Simulation summary

GdAgO in P4/nmm by r²SCAN → elastic constant C13 45.01 GPa, elastic constant C33 102.5 GPa, elastic constant C44 15.23 GPa, largest spin moment on one atom 6.840 μB, Poisson's ratio (Hill average) 0.323, longitudinal speed of sound in a polycrystal 3.698 km/s
KCaI2Br in Cmcm by vdW-DF-C09 → volume 36 Å³ per atom
AuBi in Cmcm by r²SCAN (remark: without LO-TO splitting) → highest zone-center phonon 147 cm⁻¹
MgCd₂WO₆ in R3, at 7.5 GPa by OFR2 → volume 11 Å³ per atom
ScZrAu₆ in P4/mmm, keeping the ScZrRh₆ lattice by HSE12 → computed band gap 0.0 eV
AuCu₂VSe₄ in P-42m by r²SCAN+SOC → formation energy -0.5 eV per atom
Cd₂MnS₃ in P6₃mc, under biaxial strain of +3% in the (11-20) plane, other dimensions fixed by r²SCAN+rVV10 (remark: not the ground state) → magnetic moment 0.8 μB per atom
indium oxide in C2/m by r²SCAN → density 7.531 g/cm³, mean distance to the nearest neighbour 2.135 Å, lattice constant a 13.68 Å, lattice constant b 3.300 Å, lattice constant c 8.298 Å, β of the conventional cell 101.5 °; vs experiment: In2O3 (phase not stated): density = 7.179 g/cm³ (cubic)